Computed values

Formula & Symmetry & Case & Method & Remark & Electron effective mass [mₑ] \\
\hline
Bi₃NbO₇ & C222₁, No. 20 & ε_biax = +2.4% in the (010) plane & PBEsol & - & 0.59 \\
SrTa₂O₆ & P4/mmm, No. 123 & ε_biax = +2% in the (001) plane & rVV10 & doubtful & 0.43 \\